First-principles data

With r2SCAN on PBEsol geometries, we obtain for non-crystalline Rh₂Si (liquid-quenched) (remark: a learned potential made the glass) a density of states at the Fermi energy N(EF) of 0.69 states/(eV atom) and an energy above the Pnma crystal of 0.174 eV/atom.
Calculations on a Hf atom (in C10H18HfNO; bonded to O, N and 5 C, and to O of the surface) of the adsorbed product of the step O-Hf(C5H5)(NMe2)2* + iPrOH → O-Hf(C5H5)(NMe2)(OiPr)* + HNMe2 (earlier: HfCp(NMe2)3 binds at O-H and loses NMe2 as HNMe2) on α-cristobalite SiO2(101) with 4.9 single silanols per nm² (coverage 0.61 per nm²) with r2SCAN ΔSCF on r2SCAN+rVV10 geometries (remark: not checked against measurements; the product may have lower forms; less sure for a transition metal in a compound) yield a ΔEB(Hf 4f7/2) vs. gas-phase CpHf[N(CH3)2]3 (Hf bonded to 3 N and 5 C) of 1.04 eV, an initial-state part of the Hf 4f7/2 shift (relative to Hf bonded to 3 N and 5 C in gaseous HfCp(NMe2)3) of 1.35 eV and a final-state (screening) part of the Hf 4f7/2 shift (relative to Hf bonded to 3 N and 5 C in gaseous HfCp(NMe2)3) of -0.31 eV.
Calculations on a nearest-neighbor V_Zn–Sn_Zn pair in zincite (ZnO) (charge +2, spin 1, about Cs symmetry, nucleus: Zn with 4 O at 1.94 to 2.00 Å, 2.0 Å from the atom with the most spin, mean of 2 alike) with HSE06 (remark: the isotropic part lacks core polarization) yield a smallest-magnitude principal value of the ⁶⁷Zn hyperfine tensor of -8.43 MHz, an intermediate-magnitude principal value of the ⁶⁷Zn hyperfine tensor of -9.15 MHz and a largest-magnitude principal value of the ⁶⁷Zn hyperfine tensor of -11.6 MHz.
With HSE06 on r2SCAN geometries, we obtain for an O atom (bonded to 1 In, 1 Ga and 1 Zn; 2.99 Å from the defect) at an O vacancy (charge 0; the missing O was bonded to 3 In and 1 Ga; nearest metals In at 1.7 Å, Ga at 1.8 Å, In at 2.4 Å, In at 2.6 Å and Zn at 3.3 Å) in amorphous InGaZnO4 of low density (5.53 g/cm³) (remark: such values missed their lab check; a learned potential made the glass; the sign means little, as η is near 1) a ¹⁷O C_Q of -5.13 MHz.
With HSE06 (partly with r2SCAN force constants) + T-matrix and Boltzmann transport, we obtain for the Be_Ga defect in alpha-GaN (q = -1, defect density 1×10²⁰ cm⁻³, RTA at 300 K, without phonon-carrier scattering) (remark: the same calculation in r2SCAN missed its lab check on dopants that give free carriers; the defect's scattering is probably a little low) a frequency up to which the spectral thermal conductivity integrates to 50% of κ_lat of 2.4 THz and a phonon mean free path ℓ at which the normalised accumulated κ is 50% of 720 nm.
With transition-state theory on r2SCAN+rVV10, we obtain for tetraisopropoxohafnium adsorbed on clean Ru(0001) (1.57 nm² periodic slab model) an activation energy of non-dissociative desorption at 250 °C (Arrhenius) of 3.54 eV, a log10 of the prefactor of molecular desorption in s⁻¹ at 250 °C of 22.3, a log10 of the molecular desorption rate constant in s⁻¹ at 150 °C of -19.9, a log10 of the molecular desorption rate constant in s⁻¹ at 250 °C of -11.8, a log10 of the molecular desorption rate constant in s⁻¹ at 350 °C of -6.3 and a log10 of the molecular desorption rate constant in s⁻¹ at 450 °C of -2.4.
With optB88-vdW//rev-vdW-DF2, we obtain for surface dissociation AlH₂(N(CH₃)₃)* → AlH₂* + N(CH₃)₃* on RhAl(110) with Al/Rh termination (remark: the same calculation in rev-vdW-DF2 missed its lab check) an activation energy (Ea) relative to the adsorbed reactant state of 0.79 eV.
Calculations on the reaction Hf(NMe2)4 → Hf(NMe2)3* + NMe2* (Hf(NMe2)4 = tetrakis(dimethylamido)hafnium) at a full inhibitor layer of (dimethylamino)trimethylsilane (bound by SiMe3(NMe2) → SiC4H12N* + CH3*; 0.9 per nm²) on bare amorphous Al2O3 (1.11 nm² cell, gas at 10 Pa) with transition-state theory on rev-vdW-DF2//r2SCAN+rVV10 (remark: not checked against measurements; an unconfirmed saddle; one patch of a glass that a learned potential made; with estimated vibrations) yield a log10 of the first-order rate constant for reaction of the adsorbed species, in s⁻¹, at 250 °C of -6.9.
Calculations on the aqueous oxidation of the Si-Si bond of SiH2(OH)-Si(OH)3 (a cluster model of silicon) by HO2⁻ (3 further explicit waters, etchant at 1 mol/L, multistep oxidation) with ωB97M-V/SMD//B3LYP-D4 (remark: this method missed its lab check) yield a ΔGRC relative to isolated reactants (T = 25 °C) of -19.1 kJ mol⁻¹, a G(TS1) − G(separated reactants) for Si–O bond formation with H transfer at 25 °C of 5.0 kJ mol⁻¹, a free energy ΔG of the reaction intermediate referenced to infinitely separated reactants (adduct, 25 °C) of -14.2 kJ mol⁻¹, a second transition-state free energy at 25 °C for silicon–oxygen bond formation with hydrogen transfer and cleavage of the Si–Si and O–O bonds, referenced to infinitely separated reactants of 13.8 kJ mol⁻¹ and a G(product complex) − G(separated reactants) at 25 °C of -599.3 kJ mol⁻¹.
Calculations on an O atom (neighbours In at 2.11 Å (which has 5 O), In at 2.14 Å (6 O), In at 2.19 Å (5 O), In at 2.55 Å (5 O); 3.18 Å from the defect) at an O vacancy holding one H (charge +1; as H on metal; the missing O was bonded to 3 In; nearest metals In at 2.0 Å, In at 2.2 Å, In at 2.5 Å, Ga at 3.4 Å and In at 3.4 Å) in amorphous ternary oxide containing indium and gallium in a mole ratio of 1 to 1 with r2SCAN ΔSCF (remark: not checked against measurements; a learned potential made the glass; without the cell's charged background, about 0.2 eV higher per unit of positive charge) yield an EB(O 1s) − ⟨EB(O 1s, defect-free film)⟩ of 0.08 eV.
With r2SCAN ΔSCF, we obtain for the Ag_Si defect in beta-Si₃N₄ (charge -3, atom: N with 2 Si at 1.62 Å and 1 Ag at 2.24 Å, 2.2 Å from the defect) (remark: such values missed their lab check) a N 1s core-level shift relative to the same site in the perfect crystal of -3.58 eV, a N 1s XPS chemical shift vs. the mean of all nitrogen sites in the defect-free crystal of -3.88 eV, an initial-state term of ΔEB(N 1s) (defective minus perfect crystal, same site) of -3.37 eV and a final-state contribution to the N 1s core-level shift relative to the same site in the perfect crystal of -0.21 eV.
With harmonic transition-state theory on optB88-vdW//rev-vdW-DF2, we obtain for the reaction cyclo[C(CH3)N(CH3)SiHN(CH3)]* → SiHN(C(CH3)(NCH3))(CH3)* on Ir(111) (remark: the same calculation in rev-vdW-DF2 missed its lab check on barriers) a log10(k1/s⁻¹), forward step, T = 200 °C of 4.3, a log10(k1/s⁻¹), forward step, T = 300 °C of 5.9, a log10(k1/s⁻¹), forward step, T = 400 °C of 7.0 and a lg(k_rev/s⁻¹) at 300 °C of 5.7.
With transition-state theory on rev-vdW-DF2//r2SCAN+rVV10 (no better than guessing on published processes), we obtain for the initial uptake of MoCl5 after the inhibitor trimethoxy(propyl)silane (100 Pa; a full layer wherever it stays) on clean TiN(100) vs. a-SiO₂ with 4.1 OH/nm² (at 10 Pa precursor) (remark: this method missed its lab check on sticking probabilities; first steps on ideal surfaces, not a film's selectivity; one patch of a glass that a learned potential made; the slab has a lower form; this approach missed its lab check on selectivity; uptake on SiO2 may be too low; uptake on TiN(100) may be too high) a log₁₀ of the uptake-rate ratio of TiN(100) to SiO₂ at 250 °C of 2.0, a log₁₀ of the uptake-rate ratio of TiN(100) to SiO₂ at 400 °C of 2.5 and a log₁₀ of the uptake-rate ratio of TiN(100) to SiO₂ at 550 °C of 2.8.
With PBEsol ΔSCF on r2SCAN+rVV10 geometries, we obtain for a Cl atom (bonded to Ti, and to Ru of the surface; one of 4 alike) of intact adsorbed TiCl4 on RuAl(110) (clean surface) (areal coverage of 1.00 per square nanometer) (remark: its lab check passed, but had no case like this; partly dissociated, with a bond stretched by over 18%; at best metastable, as a reacted form is lower) a Cl 2p3/2 core-level binding energy relative to EF (calibrated against one experimental peak) of 198.58 eV.
With HSE06, we obtain for the Tiᵢ defect in monoclinic HfO₂ [P2₁/c] (total magnetic moment 1 μB for q = -1 and 0 μB for q = -2) (remark: such values missed their lab check) an E_rel (q = -1, from the q = -2 geometry) of 0.69 eV, a HR factor, q = -1, starting at the q = -2 geometry of 21, an effective phonon energy at charge -1, -1/-2 configuration coordinate of 23 meV, an E_rel (q = -2, from the q = -1 geometry) of 0.66 eV, a HR factor, q = -2, starting at the q = -1 geometry of 20 and an effective phonon energy at charge -2, -1/-2 configuration coordinate of 23 meV.
Calculations on gaseous WHF (name: fluorohydridotungsten) with B2GP-PLYP-D3(BJ)//ωB97X-D3(BJ) (remark: not checked against measurements; a ground state's spin is unsure) yield an adiabatic electron affinity of 1.12 eV and a negative-ion vertical detachment energy of 1.25 eV.
With rev-vdW-DF2, we obtain for Rh(C2H4)2Cp adsorbed on Rh(111) precovered with 5.1 H per nm² (periodic surface cell of 1.57 square nanometres) a net QTAIM charge on the adsorbate of 0.15 e, an adsorption-induced work function change of -1.31 eV and a highest-frequency harmonic mode of the adsorbate of 3112 cm⁻¹.
Calculations on the reaction Si-H* + Hf(NEtMe)4 → Si-Hf(NEtMe)3* + HNEtMe (ligand exchange on a hydrogen-ended surface) on Si(100)-(2×1), with one H on each dimer atom (1.18 nm² cell) with ωB97M-V//r2SCAN+rVV10 (remark: not checked against measurements; a lower path may exist) yield an overall kinetic barrier for reaction and desorption (largest cumulative climb between any state and a later one) of 0.93 eV.
With B2GP-PLYP-D3(BJ)//ωB97X-D3(BJ), we obtain for the gas-phase dissociative ionization e⁻ + i-C3F7 → CF3CCF3⁺ (rearranged) + F + 2 e⁻ (parent molecule: heptafluoroisopropyl radical) (remark: not checked against measurements) a 0 K thermochemical threshold energy of 13.19 eV.
With scalar-relativistic r2SCAN, we obtain for an isolated neutral Ca–Sr atom pair (pair potential normalized to the Coulomb repulsion of the bare nuclei, lowest electronic state obtained) (remark: not checked against measurements) a screening function of the repulsive pair potential at 0.25 Å of 0.188, a screening function of the repulsive pair potential at 0.3 Å of 0.148, a screening function of the repulsive pair potential at 0.35 Å of 0.120, a screening function of the repulsive pair potential at 0.4 Å of 0.0963, a screening function of the repulsive pair potential at 0.45 Å of 0.0767 and a screening function of the repulsive pair potential at 0.5 Å of 0.0623.
Calculations on ZrO₂:Ga,Sc (antipolar Pbca, Ga = 3.12% of cations, Sc = 3.12% of cations, compensating V_O = 1.56% of O sites) (zero stress, one Zr₃₀GaScO₆₃ special quasirandom structure (SQS)) with HSE06 on r2SCAN+rVV10 geometries (remark: not checked against measurements) yield a ΔE vs. Pca2_1 of -1.0 meV per formula unit.
With ωB97M-V/SMD//B3LYP-D4, we obtain for the third transition state in the aqueous cleavage of the Si-N bond of SiF2-NH in the ring SiF2NH(SiH2NH)2 (a cluster model of silicon nitride) by HF2⁻ (3 further explicit waters, etchant at 1 mol/L, associative path; at this point: Si-N breaks and H transfer) a Si-N WBO (bond to leaving group) of 0.14, an IAO atomic charge at the Si centre of 1.93 e and an IAO-derived partial atomic charge on the N being displaced of -0.99 e.
With BEEF-vdW on rescaled rev-vdW-DF2 geometries, we obtain for Cu_Mo in Mo(110) (site depth 4.4 Å) (remark: the same calculation in rev-vdW-DF2 missed its lab check on pure metals) an energy to replace one molybdenum atom with copper using the elemental solids as reservoirs of 1.08 eV.
Calculations on ZnCl₂/Ni(111) with rev-vdW-DF2 (remark: some starts fell apart, so it may be short-lived) yield a smallest bond length between Zn of the adsorbate and Ni of the surface of 2.43 Å, a smallest bond length between Cl of the adsorbate and Ni of the surface of 2.31 Å and a Zn–Cl bond distance in the adsorbate of 2.36 Å.